According to PBE0-D3(BJ) on r2SCAN+rVV10 geometries, one N2 molecule in vitreous HfAl2O5 (most stable site in a single supercell, center 0.98 Å from the nearest unperturbed host atom, shortest guest–host distance d(N–Hf) = 2.36 Å) (remark: not checked against measurements; a learned potential made the glass; bonds of the glass change; for the intact gas, which may also react with the glass) has an energy of solution from the gas phase (negative if energetically favourable) of 0.97 eV. At the DFT-r2SCAN level, substitutional Rh on the Mo site in orthorhombic MoN (molybdenum mononitride) [Pnma] (rich limits from the elemental reference phases or the onset of spontaneous vacancy formation, neglecting secondary compound phases) (remark: not checked against measurements; the perfect host can distort, which makes this less sure) shows a Rh impurity formation energy in the Mo-rich limit, referenced to bulk Rh of 2.48 eV and a Rh impurity formation energy in the N-rich limit, referenced to bulk Rh of 1.46 eV.